Calculated properties

compound, space group, method, remark, calculated electronic band gap [eV], lab value
KNaUSiO6, P42/m, r2SCAN meta-GGA, -, 2.3, -
Na₂₃In(CN₂)₁₂, No. 8, r2SCAN meta-GGA, -, 3.2, -
Cd16Zn16OTe31, Cmm2, HSEsol, -, 1.2, -
1T-VS₂, -, r²SCAN+D4, -, 0.0, -
Mg₂HfTiO₆, No. 146, r²SCAN+U, -, 3.8, -
Cu₂MgI₄, No. 164, HSE06 hybrid DFT, -, 3.1, -
LuPaO4, P4/mmm, HSE06 hybrid DFT, -, 4.0, -
MgHgZn₂Te₄, No. 121, HSE06 hybrid DFT, -, 1.9, -
Tl(OH)2F, C2, r²SCAN+rVV10, -, 1.2, -
Lu₂MoO₆, No. 15, DD-r²SCANH with spin-orbit coupling, -, 3.9, -
La₂Bi₄O₈Te, No. 123, r²SCAN+rVV10, without spin-orbit coupling, 0.2, -
SrMg₂N₂, No. 164, r²SCAN+rVV10, -, 2.4, -
Ca(BF₄)₂, No. 14, HSE06 hybrid DFT, -, 10.8, -
BiInO₂F₂, No. 13, r²SCAN+rVV10, -, 3.0, -
NaCa₃CeV₃O₁₃, No. 4, r²SCAN+U, -, 2.2, -
Ba₂Mg₂As₂Se, No. 166, r2SCAN meta-GGA, -, 1.6, -
LiReO₄, No. 2, r2SCAN meta-GGA, -, 4.6, -
Mg₂CdTe₃, No. 58, HSE06 hybrid DFT, -, 2.7, -
Ac₂ScGaO₆, No. 14, HSE06 hybrid DFT, -, 5.7, -
NaBiO₃, No. 62, HSE06 hybrid DFT, -, 1.5, NaBiO3 (R-3): band gap = 2.6 eV
BaGdNi₄Si₄, No. 123, r2SCAN meta-GGA, -, 0.0, -
Hf₄Zr₃SbO₁₆, No. 1, HSE06 hybrid DFT, -, 3.5, -
Ba₃Ca₄H₁₂BrCl, No. 174, HSE06 hybrid DFT, -, 4.2, -
Ba₂SrAs₄, No. 43, r²SCAN+rVV10, -, 0.8, -